Calculated properties

At the r²SCAN level, diffusion of the pair of substitutional Cu and a vacancy on Al sites along the Σ3 (111)[11̄0] symmetric tilt grain boundary in CsCl-type IrAl (remark: not checked against measurements) shows a defect segregation energy with respect to bulk IrAl (negative = bound) of 2.64 eV.